Calculated properties

| crystal | space group | system | theory | remark | result |
|---|---|---|---|---|---|
| LaNbN2 | R-3m, no. 166 | - | r2SCAN | - | bulk modulus 212 GPa |
| stannite Cu2CdGeTe4 | - | - | r2SCAN+rVV10 | - | volume 28.2 Å³/atom |
| orthorhombic perovskite NdVO3 (121) surface | - | - | r2SCAN | - | surface energy 1.37 J/m2 |
| Ni4Al | I4/m | - | r2SCAN | - | volume 10.9 Å³/atom |
| FeCo3Ge | Cmcm, no. 63 | - | r2SCAN | - | magnetic moment 1.51 μB/atom |
| Au2SnF8 | C2/m, no. 12 | - | HSE06 | - | computed least direct gap 2.82 eV; computed band gap with spin-orbit coupling 2.70 eV |
| Rb2TeCl4 | I4/mmm, no. 139 | - | HSE06 | - | computed least direct gap 3.18 eV |
| Mn4Fe3Al | P4mm, no. 99 | - | r2SCAN | - | bulk modulus 102 GPa |
| Hf2MnSi2 (201) surface | P4/mbm, no. 127 | - | r2SCAN | - | surface energy 1.92 J/m2 |
| Fe3NiP2 | Amm2, no. 38 | - | r2SCAN | the magnetic order is undecided | magnetic moment 0.85 μB/atom |
| ternary skutterudite Rh2Ge3Se3 | R-3 | - | r2SCAN+rVV10 | - | formation energy -0.56 eV/atom |
| BaSm2W4O16 (001) surface | C2/c, no. 15 | - | DD-RSH-CAM, as a correction to r2SCAN | 4f levels left out | ionisation energy by DD-RSH-CAM 8.23 eV; electron affinity by DD-RSH-CAM 1.14 eV |
| MgZnNiMnTi4O12 | P1, no. 1 | - | r2SCAN+U | - | formation energy -2.81 eV/atom |
| Cu3GeSe4 | I-42m, no. 121 | - | r2SCAN+rVV10 | - | magnetic moment 0.00 μB/atom |
| SnV4O12 | C2/c, no. 15 | - | PBEsol | - | formation energy -2.19 eV/atom |
| TmCoB (001) surface | P4/nmm, no. 129 | non-spin-polarized | r2SCAN | - | surface energy 0.93 J/m2 |